cubic BAs (F-43m), Mo_B, q = +1, S = 2/2, without phonon–carrier scattering, n_def = 1×10²⁰ cm⁻³ by HSE06 (partly with r²SCAN force constants) + T-matrix and Boltzmann transport (remark: the same calculation in r2SCAN missed its lab check on dopants that give free carriers; leaves out scattering by the defect's spin or reorientation; from a small supercell, whose images affect the defect strongly) -> lattice thermal conductivity κL at 200 K 149 W m⁻¹ K⁻¹, lattice thermal conductivity κL at 400 K 103 W m⁻¹ K⁻¹, lattice thermal conductivity κL at 600 K 85.2 W m⁻¹ K⁻¹